Simulation summary

bond cleavage in NH₃* to yield NH₂* and H* on Ru(101̄5) with an acetylacetonate adlayer of 1.8 ligands nm⁻², 1.69 nm² cell, acac: acetylacetonate by r2SCAN+rVV10//rev-vdW-DF2 (remark: the same calculation in rev-vdW-DF2 missed its lab check on clean surfaces' barriers; any barrier to entering the layer is left out) => transition-state energy relative to the gas-phase reactant -0.65 eV